Computed values

C12H22CaO14 [C2]
functional: r2SCAN+rVV10 shifted to the HSE06 gap
refractive index at 589 nm in a direction 24° from the a axis: 1.55
n (E ∥ b, λ = 589 nm): 1.60
n at 589 nm along the indicatrix axis 13° from the crystallographic c axis: 1.65

LiPdF3 [Immm]
functional: r2SCAN shifted to the HSE06 gap
refractive index along the a axis at 589 nm: 1.67
n (E ∥ b, λ = 589 nm): 1.75
refractive index for 589 nm light polarised parallel to the c-axis: 1.71

Na2YScTe4 [P2/m]
functional: r2SCAN+rVV10 shifted to the HSE06 gap
RI (λ = 589 nm, ⊥ ab plane): 2.84
n (E ∥ b, λ = 589 nm): 3.32
refractive index along the a axis at 589 nm: 3.35

NaLaCl4 [C2/c]
functional: r2SCAN+rVV10 shifted to the HSE06 gap
n at 589 nm along the indicatrix axis 8° from the crystallographic c axis: 1.75
refractive index (589 nm, nearly ⊥ bc plane): 1.78
n (E ∥ b, λ = 589 nm): 1.79

K3TmY2S6 [C2/m]
functional: r2SCAN+rVV10 shifted to the HSE06 gap
RI (λ = 589 nm, ⊥ ab plane): 2.16
n (E ∥ b, λ = 589 nm): 2.28
refractive index along the a axis at 589 nm: 2.28

kröhnkite-type Na2Fe(SO4)2·2H2O
functional: r2SCAN+U shifted to the HSE06 gap
n at 589 nm along the indicatrix axis 23° from the crystallographic c axis: 1.59
n (E ∥ b, λ = 589 nm): 1.60
refractive index at 589 nm in a direction 39° from the a axis: 1.62

CsCeS3 [C2/m]
functional: r2SCAN+rVV10 shifted to the HSE06 gap
refractive index at 589 nm in a direction 55° from the a axis: 1.71
n at 589 nm along the indicatrix axis 21° from the crystallographic c axis: 2.45
n (E ∥ b, λ = 589 nm): 2.65

IrSb3S6 [P2_1/m]
functional: r2SCAN+rVV10 shifted to the HSE06 gap
refractive index at 589 nm in a direction 24° from the a axis: 3.81
n at 589 nm along the indicatrix axis 21° from the crystallographic c axis: 4.00
n (E ∥ b, λ = 589 nm): 4.43